According to transition-state theory on rev-vdW-DF2//r2SCAN+rVV10, MoO2Cl2 adsorbed on a full inhibitor layer of butylphosphonic acid (bound by BuPO3H2 + OH* → PC4H10O3* + H2O; 3.4 per nm²) on amorphous TiO2 with 4.1 OH per nm² (1.46 nm² cell, gas at 10 Pa) (remark: not checked against measurements; one patch of a glass that a learned potential made; with estimated vibrations) has a lg θeq for molecular adsorption at 400 °C, with no reactions considered of -10.3.
At the HSE06-D3//r2SCAN+rVV10 level, bis(N,N'-diisopropylacetamidinato)magnesium adsorbed on α-cristobalite SiO2(101) with 4.9 single silanols per nm² (coverage 0.61 per nm², reacted: MgC16H36N4 (with H2 from the surface, on O), 2 Mg-N bonds opened) (remark: the same calculation in r2SCAN+rVV10 missed its lab check; other products may be lower) shows an adsorption energy with surface reaction, referenced to the gas-phase molecule (exothermic negative) of -3.64 eV.
According to scalar-relativistic LDA, a single gas-phase pair of neutral Al and Y atoms (lowest electronic state found, spin-unrestricted) (remark: unlike r2SCAN's) has a number of spin-up minus spin-down electrons with the atoms 2.2 Å apart of 4.
According to a collision-limit estimate on ωB97M-V//PBE0-D3(BJ), the gas-phase reaction In(CF3)3 → In(CF3)2 + CF3 (remark: not checked against measurements) has a log10(k∞,max/s⁻¹) at 200 °C of -8.5, a log10(k∞,max/s⁻¹) at 300 °C of -3.8 and a log10(k∞,max/s⁻¹) at 400 °C of -0.4.
At the RPBE//rev-vdW-DF2 level, CCCC(ads) → 2 C2(ads) on Mo(321) (remark: not checked against measurements) shows a reaction energy at infinite separation of the adsorbed species of -1.10 eV.
According to r2SCAN+rVV10, one Ta atom on free-standing monolayer h-BN with a single B vacancy, at 6% biaxial tension (where it lands) has an electrons lost by Ta according to Bader charge analysis of 1.62 e, a Hirshfeld spin moment of Ta of 0.00 Bohr magnetons, a total magnetisation of 0 Bohr magnetons and a minimum Ta–N separation of 1.91 Å.
According to r2SCAN ΔSCF on r2SCAN+rVV10 geometries, a C atom (bonded to H, N and C; one of 2 alike) of intact adsorbed pyridine on amorphous Al2O3 with 7.2 OH per nm² (coverage 0.90 per nm²) (remark: one small patch, and a learned potential made the glass; the surface is metastable, as it has a lower form; less sure, as electrons probably drifted into a level that the hole pulls down) has a C 1s binding energy (referenced to the vacuum level of the adsorbate-free surface, calibrated to one measured line) of 291.58 eV.
According to r²SCAN, a Zn atom (bonded to 4 O; 3.10 Å from the defect) at interstitial H (charge +1; as a hydroxyl; nearest metals In at 2.6 Å, In at 2.6 Å, Ga at 2.8 Å, Zn at 3.1 Å and In at 3.1 Å) in a-InGaZnO4 at a low density of 5.53 g/cm³ (remark: such values missed their lab check; a learned potential made the glass; includes a lasting rearrangement of the glass) has a C_Q(⁶⁷Zn) of 24.3 MHz and an asymmetry parameter of the nuclear quadrupole interaction of 0.60.
At the LAK level, the Al_Hf substitution in the Ti3AlC(001)/amorphous HfO2/Ti3AlC(001) sandwich (2.9 Å from the electrode's outer plane at interface 1, at a site bonded to 1 Al + 5 O, 7.2×10¹³ per cm²) (remark: one site in one model) shows an electron transfer to the electrode from the defect (QTAIM/Bader), number of electrons of -0.73 and an aluminum Bader charge of 2.58 e.
According to r²SCAN, Nb_Hf in the Ru(0001)/a-HfO2/Ru(0001) stack (2.5 Å from the electrode's outer plane at interface 1, at a site bonded to 5 O + 3 Ru, 10.5×10¹³ per cm²) (remark: one site in one model) has an electron transfer to the electrode from the defect (QTAIM/Bader), number of electrons of 0.00, a distance from the Nb atom to its nearest bonded neighbour, O of 1.95 Å and a niobium Bader charge of 2.29 e.
At the optB88-vdW//rev-vdW-DF2 level, the reaction RhCl(PF3)2* + AlH2* → Rh(PF3)2* + AlH2Cl* on Rh(111) (remark: this method puts whole depositions too far uphill; a bond is so stretched that an adsorbate may be little more than its pieces) shows a reaction energy at infinite separation of the adsorbed species of -0.66 eV.
According to ωB97M-V//ωB97X-D3(BJ), formation of the OH⁻ fragment ion from gas-phase WCl5(OH)⁻ by neutral loss of WCl5 (remark: not checked against measurements; far from the other functionals) has a fragmentation energy at 0 K of 5.18 eV.
At the r2SCAN+rVV10 with HSE06 band edges level, Zn at the Sn position (ZnSn) in alpha-SnO (space group #129) (remark: this method missed its lab check) shows an only stable charge state of 0.00 e.
According to HSE06, two H at a single O vacancy site in amorphous In Zn oxide with In and Zn in the atomic ratio 1:3 (remark: a learned potential made the glass; not checked against measurements) has a reaction energy per H for filling the vacancy with H from H2(g), standard deviation over sites (q = 0 empty, q = 0 filled, EF at CBM) of 0.24 eV and a reaction energy per H for filling the vacancy with H from H2(g), standard deviation over sites (q = +2 empty, q = 0 filled, EF at CBM) of 0.34 eV.
At the CCSD(T)//ωB97X-D3(BJ) level, the gas-phase dissociation RuOF3 → RuOF2 + F (remark: not checked against measurements; some of this molecule's thresholds have a large triples correction) shows a bond cleavage energy at 0 K of 2.88 eV.
According to r2SCAN ΔSCF on HSE06 geometries, the mean line of the regular O atoms inside the rutile SnO2 in a stack of amorphous SiO2 on rutile SnO2(101) (remark: one small model of the interface) has a core-level O 1s binding energy (from the valence band maximum of rutile SnO2, calibrated to one measured line) of 528.59 eV.
According to HSE06 on r2SCAN+rVV10 geometries, wurtzite-structure AlN with an overall cation-site B fraction of 8.33% and the dopants placed only in every other basal plane (stress-free, Al44B4N48 cell, uniform polarization reversal through the layered hexagonal structure) has a calculated energy gap (at the transition state) of 4.78 eV.
According to rev-vdW-DF2//r2SCAN+rVV10, the reaction AlMe2(OiPr) → C5H12AlO* + H* (by C-H scission, with the H going to the surface's N; AlMe2(OiPr) = isopropoxodimethylaluminium) on bare TiN(100) slab (1.16 nm² cell) (remark: not checked against measurements) has an energy of the adsorbed products relative to the separated reactants of -1.13 eV.
At the rev-vdW-DF2 level, the loss of one H atom from adsorbed HN(CH3)2 to the Cu(111) surface, leaving CH3NHCH2* and H* (remark: this method missed its lab check) shows a barrier height from the adsorbed reactant to the transition state of 1.30 eV and an ETS relative to the gas-phase reactant of 0.43 eV.
At the scalar-relativistic r2SCAN level, an isolated pair of neutral Cu and Nb atoms (lowest electronic state found, spin-unrestricted) shows a number of spin-up minus spin-down electrons with the atoms 0.3 Å apart of 2, a number of spin-up minus spin-down electrons with the atoms 0.35 Å apart of 2, a number of spin-up minus spin-down electrons with the atoms 0.4 Å apart of 2, a number of spin-up minus spin-down electrons with the atoms 0.45 Å apart of 2, a number of spin-up minus spin-down electrons with the atoms 0.5 Å apart of 2 and a number of spin-up minus spin-down electrons with the atoms 0.6 Å apart of 4.
According to ωB97X-D3(BJ), the gas-phase reaction Hf(MeCp)2(CH3)2 + cyclo[OSiH2OSiH2OSiH2] → Hf(OSiH2OSiH2OSiH2CH3)(MeCp)2(CH3) (second reactant: a molecular model of a siloxane ring of three Si; surface modeled: silica) has an entropy of activation at 298 K and 1 bar (singlet pathway, from separated reactants) of -227.8 J/(mol K) and a zero-point energy correction to the activation enthalpy from separated reactants (singlet pathway) of 16.9 kJ/mol.
At the HSE06 on r2SCAN+rVV10 geometries level, an unsupported (111) nanosheet comprising 3 cationic layers of orthorhombic Pca21-ZrO2 (polar axis c, bare) (remark: not checked against measurements; includes the effect of the field from its faces' net charge) shows a surface excess energy per unit area relative to the parent crystal, averaged over both sides of 1.191 J/m^2 and an energy difference E − Em (m: bulk monoclinic P21/c phase) of 629.7 meV per cation.
According to PBEsol on HSE06 geometries, the mean line of the regular Si atoms inside the Si0.5Ge0.5 in a stack of relaxed Si0.5Ge0.5(001) capped with SiO2 (remark: one small model of the interface; the alloy is an ordered stand-in; the frozen core made Si's shifts 12% too large in test molecules) has a std. dev. over atoms of the initial-state Si 2p BE shift of 0.09 eV.
According to r2SCAN+rVV10, a B atom (bonded to 3 F, and to O of the surface) of intact adsorbed BF3 on amorphous HfO2 bearing 6.7 OH groups per square nanometer (coverage 0.84 per nm²) (remark: one small patch, and a learned potential made the glass; a bond of the surface opens) has a minimum B–F bond length of 1.38 Å, a B-F bond length (max) of 1.49 Å, a bond length between adsorbate B and surface O of 1.43 Å and a height h above the top non-H atom of the adsorbate-free slab of -0.6 Å.